First-principles data

PBEsol gives neutral Rh on the As site (RhAs) in rhodium arsenide (Rh$_{2}$As) (Fm-3m) (As-rich case, periodic cell with 24 atoms) a defect formation energy of 4.71 eV. PBE predicts that Ga5AlPN2As3 (Pm) (remark: doubtful: it includes the strain energy of another functional's geometry) has a formation energy of -0.16 eV per atom. PBE predicts that the (100) surface plane of epsilon-Ti$_{2}$N (P4$_{2}$/mnm) (12.3 Å thin film) has a near-Fermi-level density of states (DOS, window half-width ≈ 0.2 eV) of 0.859 states/eV per atom. LDA gives Zr$_{10}$AlGaSn$_{6}$ intermetallic (P-31m) a near-Fermi-level density of states (DOS, window half-width ≈ 0.4 eV) of 0.585 states/eV per atom and a mixing enthalpy with respect to P63/mcm Zr$_{5}$AlSn$_{3}$ and P63/mcm Zr$_{5}$GaSn$_{3}$ of 0.643 meV/atom. PBE gives the (111) surface plane of fluorite CdF$_{2}$ (Fm-3m) (19.0 Å thin film) an average nearest-neighbor distance ⟨d$_{NN}$⟩ of 2.379 Å, a height difference between the highest and lowest nuclei in the film of 17.52 Å and a minimum distance between any two atoms of 2.378 Å. LDA gives SnGe$_{2}$O$_{6}$ (C222) a volumetric mass density of 3.705 g/cc, an average nearest-neighbor distance ⟨d$_{NN}$⟩ of 1.747 Å, a lattice parameter a of 5.449 Å, a cell length b of 9.704 Å, a lattice parameter c of 6.102 Å and an average distance from Ge to its 4 nearest neighbors of 1.725 Å. vdW-DF predicts that Cl substituting for C (ClC) (next to 1 Nb and 5 Ta) in tantalum niobium carbide (Ta$_{3}$NbC$_{4}$) (Cmmm) (1 in every 16 substituted) has a near-Fermi-level density of states (DOS, window half-width ≈ 0.4 eV) of 0.355 states/eV per atom. PBEsol gives ZrSc2N3 (Immm) an average distance from Sc to its 6 nearest neighbors of 2.250 Å.